Calculated properties

orthorhombic CrCoNi<sub>2</sub> intermetallic (C222, orthorhombic), in the unit cell of CrRhNi<sub>2</sub> by PBEsol → density of states within about 0.4 eV of the Fermi energy 1.443 states/eV per atom, spin polarisation of the electronic states near the Fermi level -23.22 %, maximum local spin moment 1.802 μ_B
monoclinic titanium niobium molybdenum selenide Ti<sub>2</sub>NbMoSe<sub>8</sub> (Cm, monoclinic), (100) plane strained biaxially by +0.5% by HSE06 → density of states within about 0.4 eV of the Fermi energy 0.185 states/eV per atom, spin polarisation of the electronic states near the Fermi level 12.25 %, maximum local spin moment 0.512 μ_B
Zr3Te (I-4) by r²SCAN → density of states within about 0.4 eV of the Fermi energy 0.736 states/eV per atom, G<sub>H</sub> 42.31 GPa, isotropic Young's modulus in the Voigt–Reuss–Hill (VRH) scheme 112.7 GPa, elastic modulus C<sub>11</sub> 165.2 GPa, elastic modulus C<sub>12</sub> 96.62 GPa, elastic modulus C<sub>13</sub> 71.44 GPa
orthorhombic copper silver vanadium oxide CuAg<sub>3</sub>V<sub>4</sub>O<sub>12</sub> (Immm, orthorhombic), (001) plane strained biaxially by +3% by r²SCAN (remark: doubtful: the average over energy may be far from the value at the Fermi level itself, and can even change the other way) → density of states within about 0.4 eV of the Fermi energy 0.377 states/eV per atom
Fe3Ir2PdNi6 (Pmm2) by r²SCAN → density of states within about 0.4 eV of the Fermi energy 0.689 states/eV per atom, spin polarisation of the electronic states near the Fermi level -28.85 %, maximum local spin moment 3.212 μ_B
rhombohedral Ag<sub>8</sub>In<sub>3</sub>Sn intermetallic (R3m, rhombohedral), uniaxial [0001] strain of +2% by rev-vdW-DF2 → density of states within about 0.4 eV of the Fermi energy 0.356 states/eV per atom
orthorhombic yttrium nickel sulfide YNiS<sub>3</sub> (Pnma, orthorhombic), (001)-plane biaxial strain: -3%, cell clamped out of plane by r²SCAN → density of states within about 0.4 eV of the Fermi energy 0.407 states/eV per atom
Hf2MoCo6Al3 (P4/mmm) by BEEF-vdW → density of states within about 0.4 eV of the Fermi energy 0.620 states/eV per atom, spin polarisation of the electronic states near the Fermi level 6.23 %, maximum local spin moment 1.228 μ_B